Computed values

Compound; Space group; System; Functional; Remark; Result
rocksalt ZrN; Fm3̄m, cubic; at 5 GPa; SevenNet-l3i5 (machine-learned potential); without LO-TO splitting; top zone-centre optical mode 479 cm^-1
Sb₂GaAs₃; P3m1, trigonal; on the lattice of In2GaAs3; LDA; -; density of states within about 0.2 eV of the Fermi energy 0.396 states/eV per atom
PbLi2Sn; Fm-3m; +1.5% shear strain between [110] and [001]; PBE; -; "strain energy 0.186 meV per atom; shear stress 0.274 GPa"
WCSe; -; ultrathin sheet, +3% biaxial strain in its plane; PBEsol; -; ionisation energy 4.3 eV
Ni₃TeO₆; R3, rhombohedral; spins ferromagnetic; r2SCAN; -; total magnetic moment per atom 0.6 μB per atom
CdZnSnO₄; Pmma, orthorhombic; -; vdW-DF-cx; -; electron effective mass 0.14 m0
TiTa₂NbC₄; R3m, rhombohedral; -2% biaxial strain in the (0001) plane; PET-MAD-S 1.6 (machine-learned potential); -; "strain energy 11.61 meV per atom; mean biaxial stress (tension positive) -8.809 GPa"
PdCu₃InBi; P6̄m2, hexagonal; -; MACE-MPA-0 (machine-learned potential); -; cell volume per atom 18 Å³/atom
ordered Ge₂.₅Si₀.₅N₄; I4̄, tetragonal; -; PET-OMAD-S+D3(BJ) (machine-learned potential); -; elastic stiffness coefficient c44 152.9 GPa
CoFePtNi; Pmmm, orthorhombic; -; LDA; -; cell volume per atom 12 Å³/atom
Mn₂NCl; P3m1, trigonal; no spin; revTPSS; -; "density of states within about 0.2 eV of the Fermi energy 0.839 states/eV per atom; mean Fermi velocity ⟨v_F⟩ 1.044 10⁵ m/s"
C15 NbCr2; Fd-3m; +1% biaxial strain in the (111) plane; PBE; -; "density of states within about 0.2 eV of the Fermi energy 1.108 states/eV per atom; strain energy 2.308 meV per atom; mean biaxial stress (tension positive) 2.988 GPa"
ordered Sn₀.₂₅Ge₀.₅Si₀.₂₅; Cm, monoclinic; -1.5% uniaxial strain along [100]; PBE; -; cell volume per atom 26 Å³/atom
Bi₂RuAlO₆; P4/mmm, tetragonal; -; revPBE; -; formation energy per atom -1.2 eV atom⁻¹
CaGaSiH; P3m1, trigonal; -; PET-OMAD-S (machine-learned potential); -; lowest zone-centre optic mode frequency (negative when imaginary) 158.3 cm^-1
CrRe2MoO12; P4mm; -; PBEsol; -; density of states within about 0.4 eV of the Fermi energy 0.232 states/eV per atom
HfZr₂Nb₂N₅; R3m, rhombohedral; at 12 GPa; PBE; -; cell volume per atom 11 Å³/atom
Co₃NiSi₈; I4/mmm, tetragonal; +1.5% uniaxial strain along [110]; LDA; -; density of states within about 0.4 eV of the Fermi energy 0.282 states/eV per atom
SnIn₂Te₄; -; ultrathin sheet; r2SCAN; -; work function Φ 5.0 eV
Rb₂VFeF₈; P2/c, monoclinic; -; PBE+U; -; "cell parameter a 7.757 angstrom; b-axis lattice constant 6.470 angstrom; c-axis lattice parameter 10.96 angstrom; angle β between the conventional lattice vectors a and c 134.9 °"
BaSrZrTiO₆; P4₂/m, tetragonal; -; HSE06; -; theoretical minimum direct band gap 4.005 eV
YAgSTe; Pmm2, orthorhombic; +2% biaxial strain in the (001) plane, other dimensions held; LDA; -; "strain energy 8.171 meV per atom; mean biaxial stress (tension positive) 2.640 GPa"
HfSe2; -; sheet, on the lattice of HfS2; HSE06; -; theoretical minimum direct band gap 2.155 eV
ordered Mg₀.₅Zn₀.₅F₂; Cmmm, orthorhombic; -; LDA; -; lowest zone-centre optic mode frequency (negative when imaginary) 53.53 cm^-1